DFT results

InBF4 in F-43m, cubic by r2SCAN+rVV10 => density 3.51 g/cm³, energy above competing phases 35 meV/atom, cohesive energy 4.79 eV/atom